DFT results

Calculations on titanium niobium oxide (TiNbO4) (No. 119) with DFT-PBEsol yield a max. atomic spin moment ms of 0.350 μB.
With DFT-PBE, we obtain for the point defect Va_Si^× in reidite (ZrSiO4) (No. 88) (24 atoms/cell) (remark: doubtful) a max. atomic spin moment ms of 0.429 μB.